r2SCAN meta-GGA predicts that a neutral vacancy on the Ga sublattice (9-fold site) in Hf3Co2Ga4 (P3) (27-atom cell) has a mean outward displacement of first-shell atoms from the defect site of -0.020 Å and a largest displacement of a host atom of 0.055 Å. BEEF-vdW predicts that Fe5Ga3 (Cmmm) has an electronic density of states near the Fermi level (within about 0.4 eV) of 0.819 states/eV per atom, an electron spin polarization in an energy window around EF of -54.58 % and a largest local magnetic moment (spin contribution) of 2.166 μB. r²SCAN+rVV10 gives a neutral O vacancy (next to 2 Co, 1 Fe and 1 Ni) in CoFeNiO4 (Imma) (28-atom cell, from the pure elements) (remark: doubtful: it includes the strain energy of another functional's geometry) a formation energy E_f of 6.2 eV. HSE12 gives Nb3Si5C8 (P3m1) an electronic density of states near the Fermi level (within about 0.4 eV) of 0.216 states/eV per atom. r2SCAN meta-GGA predicts that MgLa2SiO6 (I4/m) has an atomic volume of 11 Å^3/atom. DFT (PBEsol) predicts that the (100) surface of Ga5P2As2Sb (C2) (4.5 Å film) (remark: doubtful) has a work function Φ of 4.6 eV. HSE06 hybrid DFT gives the (11-20) surface of Cd2Zn3STe4 (R3m) (6.5 Å film) an ionization energy of 5.9 eV. HSE06 hybrid DFT gives a neutral O interstitial in SrCuTeO6 (P312) (27-atom cell) an electronic density of states near the Fermi level (within about 0.4 eV) of 0.002 states/eV per atom, a total spin magnetic moment of the cell of 3 μB and a largest local magnetic moment (spin contribution) of 1.104 μB. r2SCAN meta-GGA gives Ba2CdB2O6(1 0 0) surface (C2/m) (8.5 Å film) a CBM depth below vacuum of 1.1 eV. rVV10 gives a neutral Ta interstitial in Ta2NbMoSe8 (Imm2) (24-atom cell, from the pure elements) (remark: doubtful: the cells may differ in a second way, such as a distortion that only some of them made, so their differences needn't come from the stated change) a formation energy E_f of -0.5 eV. r2SCAN meta-GGA predicts that a neutral Zr vacancy in Zr2PtGe2 (P4/mbm) (30-atom cell) (remark: doubtful: the average over energy may be far from the value at the Fermi level itself, and can even change the other way) has an electronic density of states near the Fermi level (within about 0.4 eV) of 0.430 states/eV per atom. HSE06 hybrid DFT predicts that Co substituting for Ni in ScRhNiZn (F-43m) (1 in 8) (remark: doubtful) has an electronic density of states near the Fermi level (within about 0.4 eV) of 0.227 states/eV per atom. r2SCAN meta-GGA predicts that CaY2ZrAs4 (P2/m) has a lattice parameter a of 6.996 Å, a b-axis length of 4.057 Å and a c-axis lattice parameter of 7.073 Å. M11-L predicts that Mn on the vanadium site (site 2 of 3) in V5Cr (Cmmm) (5% Mn) has an electronic density of states near the Fermi level (within about 0.4 eV) of 1.254 states/eV per atom. r2SCAN meta-GGA gives Y2Ag2Sn(1 0 0) surface (P4/mbm) (7.6 Å film) an E_surf of 1.1 J/m2. r2SCAN meta-GGA predicts that Nb6WRh (I4/mmm) has a lattice parameter a of 4.583 Å, a c-axis lattice parameter of 13.07 Å, a density ρ of 10.21 g/cm^3, an average nearest-neighbour interatomic distance of 2.801 Å and a closest atom–atom distance of 2.798 Å. HSE06 hybrid DFT predicts that Li2CuSn2(0 0 1) surface (I4_1/amd) (9.6 Å film) has an electronic density of states near the Fermi level (within about 0.2 eV) of 0.447 states/eV per atom. DFT-LDA predicts that Mg4La4BiSb3O2 (Amm2) has an electronic density of states near the Fermi level (within about 0.4 eV) of 0.480 states/eV per atom. r2SCAN meta-GGA gives Be4Cu8Sn4PS15 (Cm) a lattice parameter a of 22.75 Å, a b-axis length of 7.365 Å and a c-axis lattice parameter of 7.415 Å. r2SCAN meta-GGA predicts that YC(0 1 0) surface (C2/m) (7.0 Å film) has an electronic density of states near the Fermi level (within about 0.2 eV) of 0.589 states/eV per atom. SevenNet-0 (machine-learned potential) predicts that the (110) surface of TiMoSn (I4/mmm) (8.9 Å film) has an E_surf of 1.3 J/m2. r2SCAN meta-GGA gives Rh8Pd(1 1 0) surface (I4/mmm) (11.4 Å film) an E_surf of 2.7 J/m2. HSE12 gives ordered Sc0.5Al0.5N (P3m1) a calculated E_gap of 4.8 eV. HSE12s predicts that the (100) surface of CaCo2BP (I4mm) (5.4 Å film) has a calculated E_gap of 0.0 eV. DFT (PBEsol) predicts that Te on the P site (6-fold site) in ordered InP0.5Sb0.5 (P-1) (1 in 9) has an electronic density of states near the Fermi level (within about 0.4 eV) of 0.343 states/eV per atom. SevenNet-0 (machine-learned potential) gives Co3ZnGa2 (P4/mmm) a C44 of 102.2 GPa, an isotropic Poisson ratio (VRH) of 0.357, a polycrystalline longitudinal elastic wave velocity vl of 5.351 km s⁻¹, a transverse wave speed cT in a polycrystalline solid of 2.525 km s⁻¹ and a Debye temperature ΘD from the average sound velocity of 370.3 K. MS-PBEl gives Ag substituting for Ir in L12 TaIr3 (Pm-3m) (1 in 24) an electronic density of states near the Fermi level (within about 0.4 eV) of 0.390 states/eV per atom. HSE06 hybrid DFT predicts that BiSb3Te6(0 1 0) surface (Imm2) (12.6 Å film) (remark: doubtful: it includes the strain energy of another functional's geometry) has an E_surf of -0.2 J/m2. optB88-vdW predicts that In on the Co site in TaCo2 (Fd-3m) (1 in 16) has an electronic density of states near the Fermi level (within about 0.4 eV) of 1.353 states/eV per atom and a largest local magnetic moment (spin contribution) of 0.001 μB. HSE06 hybrid DFT gives a neutral vacancy on the Ba sublattice in Ba4ScNb3O12 (Im-3m) (40-atom cell, from the pure elements) (remark: doubtful: it includes the strain energy of another functional's geometry) a formation energy E_f of 2.7 eV. optPBE-vdW gives a neutral vacancy on the Al sublattice (site 1 of 3) in Ru6Al5P (Immm) (24-atom cell, from the pure elements) (remark: doubtful: it includes the strain energy of another functional's geometry) a formation energy E_f of 3.1 eV. BLYP gives Co3Si (P6_3/mmc) an electronic density of states near the Fermi level (within about 0.4 eV) of 1.271 states/eV per atom.